PBEsol ΔSCF on r2SCAN geometries predicts that a complex of interstitial Ga and a substitutional In impurity at the Ga site (Ga_i–In_Ga) in wurtzite gallium nitride (charge +1, atom: Ga with 3 N at 1.90 to 2.13 Å and 5 Ga at 2.24 to 2.64 Å, part of the defect) (remark: such values missed their lab check, which had only other elements) has a core-level Ga 2p binding-energy shift (relative to the perfect crystal) of 0.44 eV.
PBEsol ΔSCF on r2SCAN geometries gives a complex of a substitutional Ti impurity at the Hf site and a substitutional Ga impurity at the Hf site (Ti_Hf–Ga_Hf) in HZO (space group Pc) (polar orthorhombic phase, Hf and Zr in alternate (001) planes, charge -1, atom: Ga with 6 O at 1.91 to 2.35 Å, part of the defect) (remark: such values missed their lab check, which had only other elements) a core-level Ga 2p binding-energy shift (relative to Ga on Hf's site at charge -1) of 0.11 eV.
HSE06 ΔSCF predicts that a Ga atom (bonded to 4 O at 1.78 to 1.96 Å; bonded to the added O; 5.4 Å into the amorphous InGaZnO4 from the interface) at interstitial O (charge +1; spin moment 1 μB; 5.5 Å into the amorphous InGaZnO4 from the interface) in a stack of amorphous Al2O3/amorphous InGaZnO4 heterostructure (remark: atoms' shifts narrowly missed their lab check; one small model of the interface; the mean of any spin-split line; includes a wider rearrangement of the stack) has a core-level Ga 2p binding-energy shift (relative to the mean line inside the amorphous InGaZnO4 without the defect) of 0.52 eV.
LAK ΔSCF on r2SCAN geometries gives a Ga atom (with a share of the trapped electrons; neighbours O at 1.90, 1.96 and 1.97 Å; nearest metal Ga at 2.73 Å; 1.25 Å from the defect) at an O vacancy (charge 0; the missing O was bonded to 4 Ga; nearest metals Ga at 1.2 Å, Ga at 1.7 Å, Ga at 2.2 Å, Ga at 2.5 Å and Ga at 3.5 Å) in amorphous Ga2O3 (remark: not checked against measurements; a learned potential made the glass) a core-level Ga 2p binding-energy shift (relative to its element's mean in the defect-free film) of -0.55 eV.
LAK ΔSCF on r2SCAN geometries predicts that a random atom in amorphous In-Ga-Zn-O (In:Ga:Zn = 3:1:1) (defect-free) (remark: not checked against measurements; a learned potential made the glass) has a core-level Ga 2p binding-energy shift (relative to its element's mean in the defect-free film, mean over 16 sites) of -0.03 eV, a core-level Ga 2p binding-energy shift (relative to its element's mean in the defect-free film, lowest of 16 sites) of -0.38 eV, a core-level Ga 2p binding-energy shift (relative to its element's mean in the defect-free film, highest of 16 sites) of 0.53 eV, a scatter (1σ) of the core-level Ga 2p binding-energy shift (over 16 sites) of 0.25 eV, a core-level Ga 2p binding-energy shift (relative to its element's mean in the defect-free film, mean over the 10 sites where it's bonded to 4 O) of 0.00 eV and a core-level Ga 2p binding-energy shift (relative to its element's mean in the defect-free film, mean over the 6 sites where it's bonded to 5 O) of -0.07 eV.
LAK ΔSCF on r2SCAN geometries gives a Ga atom (with a share of the trapped electrons; neighbours O at 1.87, 1.90 and 1.94 Å; nearest metal Ga at 2.44 Å; 1.76 Å from the defect) at an O vacancy (charge 0; the missing O was bonded to 1 In and 2 Ga; nearest metals Ga at 1.7 Å, Ga at 1.8 Å, In at 2.6 Å, In at 3.2 Å and Zn at 3.5 Å) in amorphous In-Ga-Zn oxide (In:Ga:Zn = 2:3:1) (remark: not checked against measurements; a learned potential made the glass) a core-level Ga 2p binding-energy shift (relative to its element's mean in the defect-free film) of -0.42 eV.
HSE06 ΔSCF on r2SCAN geometries gives a Ga atom (with a share of the trapped electrons; neighbours O at 1.88, 1.93 and 1.96 Å; nearest metal Zn at 2.65 Å; 1.74 Å from the defect) at an O vacancy holding one H (charge -1; as H on metal; the missing O was bonded to 1 In, 1 Ga and 1 Zn; nearest metals Zn at 1.7 Å, Ga at 1.7 Å, In at 2.3 Å, In at 2.8 Å and Zn at 3.2 Å) in amorphous In-Ga-Zn oxide (In:Ga:Zn = 2:1:3) (remark: not checked against measurements; a learned potential made the glass; it may ionize in a larger cell; metals trap two of the electrons, and in HSE06 such forms are almost never as stable as charge +1; without the cell's charged background, about 0.2 eV higher per unit of positive charge) a core-level Ga 2p binding-energy shift (relative to its element's mean in the defect-free film) of -0.96 eV.
r2SCAN ΔSCF gives a Ga atom (with a share of the trapped electrons; neighbours O at 1.89, 1.89 and 1.91 Å; nearest metal Ga at 2.41 Å; 1.41 Å from the defect) at an O vacancy (charge 0; the missing O was bonded to 3 Ga and 1 Zn; nearest metals Ga at 1.4 Å, Ga at 1.8 Å, Zn at 2.6 Å, Ga at 2.8 Å and Ga at 3.5 Å) in amorphous Ga-Zn oxide (Ga:Zn = 5:1) (remark: not checked against measurements; a learned potential made the glass; includes a lasting rearrangement of the glass) a core-level Ga 2p binding-energy shift (relative to its element's mean in the defect-free film) of -0.55 eV.
LAK ΔSCF on r2SCAN geometries predicts that a Ga atom (neighbours O at 1.82, 1.83, 1.84 and 1.93 Å; nearest metal In at 3.10 Å; 2.08 Å from the defect) at an O vacancy (charge +2; the missing O was bonded to 1 In, 1 Ga and 1 Zn; nearest metals Ga at 2.1 Å, Zn at 2.1 Å, In at 2.2 Å, Ga at 3.1 Å and Ga at 3.3 Å) in amorphous In-Ga-Zn-O (In:Ga:Zn = 3:2:1) (remark: not checked against measurements; a learned potential made the glass; without the cell's charged background, about 0.2 eV higher per unit of positive charge) has a core-level Ga 2p binding-energy shift (relative to its element's mean in the defect-free film) of 0.53 eV.
LAK ΔSCF on r2SCAN geometries predicts that a Ga atom (with a share of the trapped electrons; neighbours O at 1.88, 1.91 and 1.93 Å; nearest metal In at 2.63 Å; 2.63 Å from the defect) at interstitial H (charge -1; as a hydroxyl; nearest metals Ga at 2.5 Å, Ga at 2.5 Å, Ga at 2.6 Å, Ga at 2.6 Å and Ga at 2.9 Å) in amorphous In-Ga oxide (In:Ga = 1:5) (remark: not checked against measurements; a learned potential made the glass; metals trap two of the electrons, and in HSE06 such forms are almost never as stable as charge +1; includes a lasting rearrangement of the glass; without the cell's charged background, about 0.2 eV higher per unit of positive charge) has a core-level Ga 2p binding-energy shift (relative to its element's mean in the defect-free film) of -0.45 eV.
HSE06 ΔSCF predicts that a Ga atom (bonded to 4 N at 1.94 to 1.96 Å; 3.4 Å from the defect's centre; 1.6 Å into the GaN from the interface at the N face (000-1) of GaN) at interstitial H (charge +1; 2.8 Å into the GaN from the interface at the N face (000-1) of GaN) in a stack of Al0.25Ga0.75N grown pseudomorphically on GaN(0001) (remark: atoms' shifts narrowly missed their lab check; one small model of the interface; the alloy is an ordered stand-in) has a core-level Ga 2p binding-energy shift (relative to the mean line inside the GaN without the defect) of 0.34 eV.
PBEsol ΔSCF on HSE06 geometries predicts that a Ga atom (bonded to 3 N at 1.92 to 1.95 Å and 1 O at 1.97 Å; 4.0 Å from the defect's centre; 0.9 Å into the GaN from the interface at the Ga face (0001) of GaN) at an O vacancy (charge +2; 2.5 Å into the amorphous HfO2 from the interface at the Ga face (0001) of GaN) in a stack of (0001) GaN capped with HfO2 (remark: atoms' shifts narrowly missed their lab check; one small model of the interface) has a core-level Ga 2p binding-energy shift (relative to the mean line inside the GaN without the defect) of 0.65 eV, an initial-state part of the Ga 2p shift (relative to the mean line inside the GaN without the defect) of 0.52 eV and a final-state (screening) part of the Ga 2p shift (relative to the mean line inside the GaN without the defect) of 0.13 eV.
LAK ΔSCF on r2SCAN geometries predicts that a Ga atom (neighbours O at 1.82, 1.89, 2.00 and 2.20 Å; H at 1.64 Å; nearest metal In at 3.00 Å; 1.64 Å from the defect) at an O vacancy with one H 2.0 Å away (charge -1; as H on metal; the missing O was bonded to 3 In; the metals nearest to the vacant site are In at 1.7 Å, In at 1.7 Å, In at 2.2 Å, Ga at 3.6 Å and Ga at 3.6 Å) in amorphous In-Ga-Zn oxide (In:Ga:Zn = 3:1:2) (remark: not checked against measurements; a learned potential made the glass; metals trap two of the electrons, and in HSE06 such forms are almost never as stable as charge +1; without the cell's charged background, about 0.2 eV higher per unit of positive charge) has a core-level Ga 2p binding-energy shift (relative to its element's mean in the defect-free film) of -0.27 eV.
r2SCAN ΔSCF on HSE06 geometries gives a Ga atom (bonded to 1 H at 1.90 Å and 4 N at 1.93 to 2.02 Å; bonded to the added H; 3.3 Å into the Al0.25Ga0.75N from the interface at the metal face (0001) of Al0.25Ga0.75N) at interstitial H (charge -1; 2.6 Å into the Al0.25Ga0.75N from the interface at the metal face (0001) of Al0.25Ga0.75N) in a stack of Si3N4 on polar Al0.25Ga0.75N surfaces (remark: atoms' shifts narrowly missed their lab check; one small model of the interface) a core-level Ga 2p binding-energy shift (relative to the same atom without the defect) of -0.69 eV.
PBEsol ΔSCF on r2SCAN geometries gives a complex of a substitutional Si impurity at the Ga site and a substitutional C impurity at the As site (Si_Ga–C_As) in cubic gallium arsenide (charge 0, atom: Ga with 1 C at 2.10 Å and 3 As at 2.50 to 2.53 Å, 2.1 Å from the defect) (remark: such values missed their lab check, which had only other elements; one k-point can split like atoms by about 0.3 eV) a core-level Ga 2p binding-energy shift (relative to the perfect crystal) of 0.02 eV.
r2SCAN ΔSCF gives a Ga atom (neighbours O at 1.82, 1.91, 1.94 and 2.03 Å; H at 1.62 Å; nearest metal Ga at 2.99 Å; 1.62 Å from the defect) at interstitial H (charge -1; as H on metal; nearest metals Ga at 1.6 Å, In at 2.0 Å, Ga at 2.7 Å, In at 2.7 Å and Ga at 3.3 Å) in In-Ga-O in the amorphous phase (In:Ga at. ratio 1:1) (remark: not checked against measurements; a learned potential made the glass; usually not the lowest form at this charge; without the cell's charged background, about 0.2 eV higher per unit of positive charge) a core-level Ga 2p binding-energy shift (relative to its element's mean in the defect-free film) of -0.34 eV.
HSE06 ΔSCF on r2SCAN geometries predicts that a Ga atom (neighbours O at 1.80, 1.87, 1.88 and 1.88 Å; nearest metal Ga at 2.87 Å; 2.11 Å from the defect) at an O vacancy (charge +2; the missing O was bonded to 2 Ga and 2 Zn; nearest metals Ga at 2.1 Å, Zn at 2.2 Å, Ga at 2.4 Å, Ga at 3.5 Å and Zn at 3.5 Å) in amorphous Ga-Zn oxide (Ga:Zn = 2:1) (remark: not checked against measurements; a learned potential made the glass; includes a lasting rearrangement of the glass; without the cell's charged background, about 0.2 eV higher per unit of positive charge) has a core-level Ga 2p binding-energy shift (relative to its element's mean in the defect-free film) of 0.50 eV.
HSE06 ΔSCF on r2SCAN geometries predicts that a Ga atom (with a share of the trapped electrons; neighbours O at 1.81, 1.86 and 1.88 Å; nearest metal Zn at 2.60 Å; 1.24 Å from the defect) at an O vacancy (charge 0; the missing O was bonded to 2 Ga and 1 Zn; nearest metals Ga at 1.2 Å, Ga at 1.6 Å, Zn at 2.1 Å, Zn at 2.8 Å and Ga at 3.2 Å) in Ga-Zn-O in the amorphous phase (Ga:Zn at. ratio 1:1) (remark: not checked against measurements; a learned potential made the glass) has a core-level Ga 2p binding-energy shift (relative to its element's mean in the defect-free film) of -0.35 eV.
r2SCAN ΔSCF predicts that a complex of a substitutional Sr impurity at the Zr site and a substitutional Ga impurity at the Zr site (Sr_Zr–Ga_Zr) in monoclinic zirconia (charge -3, atom: Ga with 6 O at 1.87 to 2.24 Å, part of the defect) (remark: such values missed their lab check, which had only other elements) has a core-level Ga 2p binding-energy shift (relative to Ga on Zr's site at charge -1) of -0.51 eV, an initial-state part of the Ga 2p shift (relative to Ga on Zr's site at charge -1) of -0.51 eV and a final-state (screening) part of the Ga 2p shift (relative to Ga on Zr's site at charge -1) of 0.00 eV.
HSE06 ΔSCF on r2SCAN geometries gives a Ga atom (with a share of the trapped electrons; neighbours O at 1.91, 1.93 and 1.96 Å; nearest metal Zn at 2.55 Å; 1.65 Å from the defect) at an O vacancy with one H 2.5 Å away (charge -1; as H on metal; the missing O was bonded to 1 Ga and 2 Zn; the metals nearest to the vacant site are Zn at 1.3 Å, Ga at 1.7 Å, Ga at 2.8 Å, Zn at 2.9 Å and Zn at 3.4 Å) in amorphous In-Ga-Zn oxide (In:Ga:Zn = 1:3:6) (remark: not checked against measurements; a learned potential made the glass; metals trap two of the electrons, and in HSE06 such forms are almost never as stable as charge +1; without the cell's charged background, about 0.2 eV higher per unit of positive charge) a core-level Ga 2p binding-energy shift (relative to its element's mean in the defect-free film) of -0.52 eV.
r2SCAN ΔSCF gives a Ga atom (neighbours O at 1.80, 1.84 and 1.92 Å; H at 1.59 Å; nearest metal Ga at 2.79 Å; 1.59 Å from the defect) at an O vacancy holding one H (charge -1; as H on metal; the missing O was bonded to 1 In and 2 Ga; nearest metals Ga at 1.9 Å, In at 2.0 Å, Ga at 2.5 Å, Zn at 2.7 Å and In at 3.1 Å) in amorphous In-Ga-Zn-O (In:Ga:Zn = 1:2:1) (remark: not checked against measurements; a learned potential made the glass; metals trap two of the electrons, and in HSE06 such forms are almost never as stable as charge +1; includes a lasting rearrangement of the glass; without the cell's charged background, about 0.2 eV higher per unit of positive charge) a core-level Ga 2p binding-energy shift (relative to its element's mean in the defect-free film) of 0.13 eV.
r2SCAN ΔSCF on HSE06 geometries gives a Ga atom (bonded to 4 N at 1.89 to 1.92 Å; 1.9 Å from the defect's centre; 1.5 Å into the GaN from the interface at the N face (000-1) of GaN) at an N dangling bond (backed by three Ga) (charge 0; spin moment 1 μB; 1.1 Å into the GaN from the interface at the N face (000-1) of GaN) in a stack of SiO2 on polar GaN surfaces (remark: atoms' shifts narrowly missed their lab check; one small model of the interface; the mean of any spin-split line) a core-level Ga 2p binding-energy shift (relative to the same atom without the defect) of -0.11 eV.
r2SCAN ΔSCF gives a Ga atom (neighbours O at 1.81, 1.86, 1.87 and 1.88 Å; nearest metal Ga at 3.06 Å; 2.45 Å from the defect) at interstitial H (charge +1; as a hydroxyl; nearest metals Ga at 2.5 Å, Zn at 2.6 Å, Ga at 2.7 Å, In at 2.7 Å and In at 2.8 Å) in amorphous In-Ga-Zn-O (In:Ga:Zn = 1:1:2) (remark: not checked against measurements; a learned potential made the glass; includes a lasting rearrangement of the glass; without the cell's charged background, about 0.2 eV higher per unit of positive charge) a core-level Ga 2p binding-energy shift (relative to its element's mean in the defect-free film) of 0.48 eV.
HSE06 ΔSCF on r2SCAN geometries predicts that a Ga atom (neighbours O at 1.84, 1.85 and 1.86 Å; H at 1.67 Å; nearest metal Zn at 2.94 Å; 1.67 Å from the defect) at an O vacancy holding one H (charge +1; as H on metal; the missing O was bonded to 3 Ga; nearest metals Ga at 1.7 Å, Ga at 1.9 Å, Ga at 2.4 Å, Ga at 3.6 Å and Ga at 3.8 Å) in amorphous In-Ga-Zn oxide (In:Ga:Zn = 1:4:1) (remark: not checked against measurements; a learned potential made the glass; without the cell's charged background, about 0.2 eV higher per unit of positive charge) has a core-level Ga 2p binding-energy shift (relative to its element's mean in the defect-free film) of 0.38 eV.